DFT results

barium germanide (Ba2Ge) in P-62m, start: HSE06
functional: G₀W₀@HSE06 with spin-orbit coupling
class margin from G₀W₀ quasiparticle energies: 0.62 eV
signed inversion gap at the G0W0 level (negative when bands are inverted): -0.62 eV

CdIn2GeAs4 in I-4, start: HSE06
functional: G₀W₀@HSE06 with spin-orbit coupling
class margin from G₀W₀ quasiparticle energies: 0.25 eV
signed inversion gap at the G0W0 level (negative when bands are inverted): 0.25 eV